DFT results

According to r2SCAN with semicore states, an O atom (bonded to 1 In and 2 Ga at 1.88 to 2.10 Å) in a-InGaO (In:Ga = 1:5) (pristine structure from quench run 3) (remark: such values missed their lab check; a learned potential made the glass) has a ¹⁷O NMR quadrupolar coupling parameter C_Q of 6.76 MHz.